At the r2SCAN+rVV10 level, a surface Mo atom (bonded to 10 Mo, and to N of the adsorbate; 0.1 Å above the adsorbate-free surface's top heavy atom) beside intact adsorbed tBuNH2 on clean Mo(110) (coverage 0.89 × 10¹⁴ cm⁻²) shows a shortest bond length Mo-Mo of 2.73 Å, a longest bond length Mo-Mo of 3.17 Å and a bond length Mo-N (to the adsorbate) of 2.32 Å.